DFT results

- CuSc4N3 in P63/mmc: HSE highest Sc on-site moment magnitude within atom-centered spheres 0.14 μB, highest Cu on-site moment magnitude within atom-centered spheres 0.14 μB
- Fe2NiB in Pnma: r²SCAN EFG tensor eigenvalue V<sub>zz</sub> for Fe 3.77 ×10²¹ V/m², asymmetry parameter η of the Fe EFG tensor 0.92, EFG tensor eigenvalue V<sub>zz</sub> for Ni -0.81 ×10²¹ V/m², asymmetry parameter η of the Ni EFG tensor 0.98, magnitude of e²qQ/h at the Ni site 3.19 MHz, highest Ni NQR frequency 1.83 MHz
- Sc<sub>2</sub>Ru<sub>5</sub>InSi<sub>2</sub> in P4/mbm, #127: r²SCAN Sc 3d projected DOS at the Fermi level (states/eV per Sc atom) 0.31, Ru 4d projected DOS at the Fermi level (states/eV per Ru atom) 0.93, In 5s projected DOS at the Fermi level (states/eV per In atom) 0.014, In 5p projected DOS at the Fermi level (states/eV per In atom) 0.19, Si 3p projected DOS at the Fermi level (states/eV per Si atom) 0.11
- MgIr<sub>4</sub>Ge<sub>6</sub> in I-42m, #121: r²SCAN elastic constant C<sub>11</sub> 289 GPa, elastic constant C<sub>12</sub> 99.6 GPa, elastic constant C<sub>13</sub> 104 GPa, elastic constant C<sub>33</sub> 299 GPa, elastic constant C<sub>44</sub> 84.8 GPa, elastic constant C<sub>66</sub> 44.2 GPa
- CrPd in Pnma, #62: r²SCAN nearest-neighbour Cr–Pd distance 2.70 Å
- LiBeB14 in Imma: r²SCAN worst-axis ρ<sub>0λ</sub> 44.4 ×10⁻¹⁶ Ω m²
- Sr<sub>2</sub>Ir<sub>3</sub>Zn<sub>2</sub> in C2/m, #12: r²SCAN atomic volume 20.2 Å³ per atom
- BaAg<sub>8</sub>S<sub>5</sub> in P2<sub>1</sub>/m, #11: r2SCAN shifted to the HSE06 gap static refractive index n(0) 2.80, electronic contribution to the dielectric constant 7.84, refractive index at 589 nm 3.27, long-wavelength birefringence 0.063, Δn(589 nm) 0.114, direct absorption edge (α = 1 μm⁻¹) 2.08 eV
- HfIn<sub>2</sub> in Pnma, #62: r²SCAN average interband contribution to Im(ε) in the 800–2500 nm range 29
- CsAsTeO<sub>6</sub> in P312, #149: r2SCAN+SOC spin splitting of the valence band 1 meV, conduction-band spin splitting 0.00 meV
- Sc<sub>2</sub>IrPt in P4/mmm, #123: r²SCAN Re ε<sub>r</sub> at 633 nm wavelength -7.1, imaginary part of the dielectric constant at a wavelength of 633 nm 9.7
- Cu<sub>3</sub>MnO<sub>6</sub> in Cmmm, #65: r2SCAN+U density of states at the Fermi level 0.19 per eV per atom
- AgGaSiO4 in I-4: r²SCAN mean atoms-in-molecules (AIM) basin volume for Ag 20.6 Å³, mean atoms-in-molecules (AIM) basin volume for Ga 8.8 Å³, mean atoms-in-molecules (AIM) basin volume for Si 2.7 Å³, mean atoms-in-molecules (AIM) basin volume for O 16.0 Å³
- Sc7Cu2Te2 in Imm2: r²SCAN density of states at the Fermi level 0.76 per eV per atom
- TiSnO<sub>4</sub> in Cmmm, #65: GW (G0W0@r2SCAN) calculated smallest direct gap 3.67 eV, renormalisation factor Z at the valence-band maximum 0.74, renormalisation factor Z at the conduction-band minimum 0.76, bandgap calculated with spin–orbit coupling (SOC) 3.67 eV, calculated minimum vertical band gap in the presence of SOC 3.67 eV
- Nb<sub>3</sub>WTe<sub>7</sub>Se in R3m, #160: r2SCAN+rVV10 magnetization 0.031 T, spin polarization at the Fermi level -12 %
- CaRh6SiSb3 in P-6m2: r²SCAN ⟨q<sub>Bader</sub>⟩(Ca) 1.39 e, ⟨q<sub>Bader</sub>⟩(Rh) -0.48 e, ⟨q<sub>Bader</sub>⟩(Si) 0.81 e, ⟨q<sub>Bader</sub>⟩(Sb) 0.22 e
- AcAl<sub>3</sub>(BO<sub>3</sub>)<sub>4</sub> in R32, #155: r2SCAN shifted to the HSE06 gap direct absorption edge (α = 1 μm⁻¹) 7.84 eV, calculated optical absorption onset relative to E<sub>g</sub> 0.61 eV, direct absorption edge (α = 10 μm⁻¹) 8.57 eV, direct optical absorption coefficient α at λ = 589 nm 0.00 per μm, ideal solar cell efficiency for a 0.5 μm thick absorber with direct absorption only 0.0 %
- BaNb<sub>4</sub>O<sub>6</sub> in P4/mmm, #123: r²SCAN density of states at the Fermi level 0.21 per eV per atom
- RaPuF<sub>6</sub> in R-3m, #166: r2SCAN shifted to the HSE06 gap static refractive index n(0) 1.36, electronic contribution to the dielectric constant 1.86, refractive index at 589 nm 1.37, long-wavelength birefringence 0.016, Δn(589 nm) 0.017, constringence 71
- La<sub>2</sub>Ti<sub>3</sub>O<sub>9</sub> in C2/m, #12: r²SCAN rate of change of the band gap with pressure 13.6 meV/GPa, calculated band-gap deformation potential dE_g/d ln V -2.73 eV, bulk modulus (K) 201 GPa
- NiInZrSe<sub>3</sub> in Cmcm, #63: HSE highest Ni on-site moment magnitude within atom-centered spheres 0.91 μB
- KLiMgBr<sub>4</sub> in P2<sub>1</sub>/m, #11: r2SCAN+rVV10 K 3p orbital occupancy per atom 6.0, occupied K 3p band center relative to the valence band maximum -12.18 eV, Br 4p orbital occupancy per atom 5.7, occupied Br 4p band center relative to the valence band maximum -1.35 eV
- MnPd<sub>8</sub>As<sub>2</sub> in Cm, #8: r²SCAN ⟨q<sub>Bader</sub>⟩(Mn) 0.96 e, ⟨q<sub>Bader</sub>⟩(Pd) -0.17 e, ⟨q<sub>Bader</sub>⟩(As) 0.21 e